Compound  Symmetry  Functional  Result
Cu$_{3}$B$_{7}$O$_{13}$Br  No. 219  r2SCAN  √⟨u²⟩ per Cartesian component for Cu at 0 K 0.048 Å; √⟨u²⟩ per Cartesian component for B at 0 K 0.050 Å; √⟨u²⟩ per Cartesian component for O at 0 K 0.048 Å; √⟨u²⟩ per Cartesian component for Br at 0 K 0.051 Å
CrAgP$_{2}$S$_{6}$  No. 13  r²SCAN+rVV10  wavenumber shift per unit pressure of the highest-lying mode 3.0 cm-1/GPa; Grüneisen constant of the highest-frequency vibration 0.12; lowest mode Grüneisen constant from 50 cm-1 upwards -0.05; bulk modulus B 26 GPa